Calculations on AlFeKH6 (space group P312, trigonal) with MACE-MPA-0 (machine-learned potential) yield a G_Hill of 27.08 GPa, an aggregate Young's modulus Y (VRH) of 69.61 GPa, a c11 of 138.4 GPa, a c12 of 47.29 GPa, a c13 of 26.12 GPa and a c33 of 60.00 GPa.

Calculations on Ca2Ba2Sb2Se (space group I4/mmm, tetragonal) with SevenNet-0 (machine-learned potential) yield a G_Hill of 11.27 GPa, an aggregate Young's modulus Y (VRH) of 29.51 GPa, a c11 of 58.36 GPa, a c12 of 10.32 GPa, a c13 of 8.61 GPa and a c33 of 59.44 GPa.

With r2SCAN meta-GGA, we obtain for Al2CuNi (space group Imm2, orthorhombic) ((001)-plane biaxial strain: +2%) a first-shell Al bond distance (max.) of 2.801 Å and a relative change in the (001) interplanar spacing of -1.742 %.

Calculations on ordered Ta0.5Nb0.5Co2Mo (space group P-4m2, tetragonal) with OFR2 yield an average DOS within approximately ±0.2 eV of the Fermi level of 1.337 states/eV per atom.

With r2SCAN meta-GGA, we obtain for NiPtGe2 (space group P21/m) an average DOS within approximately ±0.2 eV of the Fermi level of 0.212 states/eV per atom.

With DFT (PBEsol), we obtain for Mn5B2 (space group C2/c) a calculated energy band gap of 0.00 eV.

Calculations on C14H8O2 (space group P21/c, monoclinic) with HSE06+D3(BJ) yield a calculated energy band gap of 3.58 eV.

With DFT (PBEsol), we obtain for ordered In0.25Al0.75P (space group Amm2, orthorhombic) ((100)-plane biaxial strain: +1%) a static εr of 11.4.

With TASK, we obtain for TaCrSr2O6 (space group P4/mbm, tetragonal) (AFM, alternating (100) planes) a maximum local spin moment of 2.941 Bohr magnetons.

Calculations on ReF6 (space group R-3, rhombohedral) (1 GPa) with DFT-LDA yield a calculated energy band gap of 0.00 eV.

Calculations on CdLi2GeS4 (space group I-42m, tetragonal) with PET-MAD-S 1.6 (machine-learned potential) yield a G_Hill of 19.52 GPa, an aggregate Young's modulus Y (VRH) of 51.00 GPa, a c11 of 65.28 GPa, a c12 of 43.97 GPa, a c13 of 33.13 GPa and a c33 of 51.76 GPa.

Calculations on NiBaS3 (space group P63/mmc, hexagonal) with HISS (remark: doubtful) yield a calculated energy band gap of 0.98 eV.

With B3LYP, we obtain for ordered Mg0.25Hg0.5Zn0.25Te (space group Pmm2, orthorhombic) (uniaxial [001] strain of -1%) a calculated energy band gap of 1.41 eV.

Calculations on zinc-blende CdSe (space group F-43m) (+1.5% uniaxial strain along [111]) with DD-RSH-CAM yield a calculated energy band gap of 1.52 eV. Experiment gives unstrained CdSe (zincblende, F-43m) a band gap of 1.7 eV (300 K).

Calculations on Au4Sn2BiSb (space group Cccm) with PET-MAD-S 1.6 (machine-learned potential) yield a bulk modulus K of 82 GPa.

Calculations on ZnCoRhTi (space group F-43m, cubic) with r2SCAN meta-GGA yield an average DOS within approximately ±0.2 eV of the Fermi level of 0.163 states/eV per atom, a ⟨vF⟩ of 3.845 10⁵ m/s, a G_Hill of 95.87 GPa, an aggregate Young's modulus Y (VRH) of 248.8 GPa, a c11 of 308.7 GPa and a c12 of 153.3 GPa.